Calculated properties

According to HSE06 hybrid DFT, a Si dangling bond (backed by two Ge and one O) near the interface of HfO2/SiO2 on Si0.75Ge0.25(001) strained to Si (0.4 Å into the Si0.75Ge0.25 from interface 4, the lower (001) face of Si0.75Ge0.25 against SiO2, total charge 0, reaction: Si• + HF → Si-F + H) (remark: one path at one site in one model; an end point may not be fully relaxed; not checked against measurements) has an energy of the separated products relative to the separated reactants of -0.28 eV.
According to LC-ωPBE, a Si dangling bond back-bonded to two Si atoms and one O atom near the interface of the HfO₂/nitrided SiO₂/Si(001) stack (0.4 Å into the Si from interface 4, the lower (001) face of Si against SiO2, total charge 0, reaction: Si• + H2 → Si-H + H) (remark: one path at one site in one model; the same calculation in HSE06 missed its lab check) has an energy of the separated products relative to the separated reactants of 0.77 eV.